DFT-r2SCAN predicts that Mo2Ru5GaB2 (space group P4/mbm, no. 127) has an average QTAIM charge of Mo of 0.90 e, an average QTAIM charge of Ru of -0.39 e, an average QTAIM charge of Ga of 0.43 e and an average QTAIM charge of B of -0.15 e. r²SCAN+rVV10 gives Fe(C3H6O)2(SCN)2 (space group P-1, no. 2) an average QTAIM charge of N of -1.44 e, an average QTAIM charge of H of 0.07 e, an average QTAIM charge of Fe of 1.46 e, an average QTAIM charge of C of 0.34 e, an average QTAIM charge of O of -1.24 e and an average QTAIM charge of S of 0.15 e. DFT-r2SCAN predicts that TaVCrRu (space group P4mm, no. 99) has an average QTAIM charge of Ta of 0.74 e, an average QTAIM charge of V of 0.82 e, an average QTAIM charge of Cr of -0.30 e and an average QTAIM charge of Ru of -1.26 e. DFT-r2SCAN gives Pd3Sn2Te2 (space group P21/c) an average QTAIM charge of Pd of -0.39 e, an average QTAIM charge of Sn of 0.67 e and an average QTAIM charge of Te of -0.09 e. DFT-r2SCAN predicts that Hf2NiPd3 (space group P4mm, no. 99) has an average QTAIM charge of Hf of 1.71 e, an average QTAIM charge of Ni of -0.64 e and an average QTAIM charge of Pd of -0.92 e. DFT-r2SCAN predicts that Sr2LaPt4Sn3 (space group P-4m2, no. 115) has an average QTAIM charge of Sr of 1.44 e, an average QTAIM charge of La of 1.42 e, an average QTAIM charge of Pt of -1.32 e and an average QTAIM charge of Sn of 0.34 e. DFT-r2SCAN gives BaNdSn2S6 (space group Pmc21, no. 26) an average QTAIM charge of Ba of 1.50 e, an average QTAIM charge of Nd of 1.97 e, an average QTAIM charge of Sn of 1.51 e and an average QTAIM charge of S of -1.08 e. DFT-r2SCAN gives HfZrPd (space group P4/nmm, no. 129) an average QTAIM charge of Pd of -1.52 e. DFT-r2SCAN predicts that MnScSe3 (space group C2/m, no. 12) has an average QTAIM charge of Mn of 1.21 e, an average QTAIM charge of Sc of 1.78 e and an average QTAIM charge of Se of -1.00 e. DFT-r2SCAN predicts that ScNiRuSi2 (space group I-4m2, no. 119) has an average QTAIM charge of Sc of 1.64 e, an average QTAIM charge of Ni of -0.46 e, an average QTAIM charge of Ru of -1.42 e and an average QTAIM charge of Si of 0.12 e. r²SCAN+rVV10 gives Eu4AsSe3 (space group I4/mmm, no. 139) an average QTAIM charge of Eu of 1.49 e, an average QTAIM charge of As of -1.75 e and an average QTAIM charge of Se of -1.41 e. DFT-r2SCAN predicts that LaZrFe2Ge2C (space group Cm, no. 8) has an average QTAIM charge of La of 1.45 e, an average QTAIM charge of Zr of 1.70 e, an average QTAIM charge of Fe of 0.29 e, an average QTAIM charge of Ge of -1.02 e and an average QTAIM charge of C of -1.68 e. r²SCAN+rVV10 gives Ca2AtCl3 (space group C2/m) an average QTAIM charge of Ca of 1.57 e, an average QTAIM charge of At of -0.70 e and an average QTAIM charge of Cl of -0.82 e. DFT-r2SCAN predicts that Ti2Ni2Pt (space group P4/mbm, no. 127) has an average QTAIM charge of Ti of 1.48 e, an average QTAIM charge of Ni of -0.89 e and an average QTAIM charge of Pt of -1.19 e. DFT-r2SCAN predicts that CaMgZn10 (space group Pmmm, no. 47) has an average QTAIM charge of Ca of 1.36 e, an average QTAIM charge of Mg of 1.56 e and an average QTAIM charge of Zn of -0.29 e. DFT-r2SCAN predicts that Nb14RhZn (space group Cmmm, no. 65) has an average QTAIM charge of Nb of 0.15 e, an average QTAIM charge of Rh of -1.51 e and an average QTAIM charge of Zn of -0.64 e.